Computed values

An H atom (neighbours Ga at 1.67 Å (which has 3 O), Ga at 1.90 Å (2 O); nearest O at 2.66 and 2.75 Å) at an O vacancy holding one H (charge 0; as H on metal; the missing O was bonded to 2 Ga and 1 Zn; nearest metals Ga at 2.1 Å, Ga at 2.5 Å, Zn at 2.7 Å, Ga at 3.4 Å and In at 3.4 Å) in a-InGaZnO₄ at a low density of 5.24 g/cm³ was studied in LAK on r2SCAN geometries (remark: not checked against measurements; a learned potential made the glass; this form is never the stable one in HSE06), where its ¹H Fermi contact hyperfine coupling equals 45.3 MHz, its principal hyperfine parameter A_ii of ¹H (smallest in magnitude) equals 37.7 MHz, its ¹H hyperfine coupling tensor principal component (intermediate in magnitude) equals 39.0 MHz and its largest-magnitude principal value of the ¹H hyperfine tensor equals 59.2 MHz. An H atom (neighbours Ga at 1.67 Å (which has 3 O), Ga at 2.16 Å (3 O); nearest O at 2.35 and 2.43 Å) at an O vacancy with one H 2.2 Å away (charge 0; as H on metal; the missing O was bonded to 3 Ga; the metals nearest to the vacant site are Ga at 1.6 Å, Ga at 1.7 Å, Ga at 2.4 Å, Ga at 3.7 Å and Ga at 3.7 Å) in amorphous 1:4:1 indium-gallium-zinc oxide was studied in r2SCAN meta-GGA (remark: not checked against measurements; a learned potential made the glass; this form is never the stable one in HSE06), where its ¹H Fermi contact hyperfine coupling equals 635 MHz, its principal hyperfine parameter A_ii of ¹H (smallest in magnitude) equals 629 MHz, its ¹H hyperfine coupling tensor principal component (intermediate in magnitude) equals 633 MHz and its largest-magnitude principal value of the ¹H hyperfine tensor equals 642 MHz.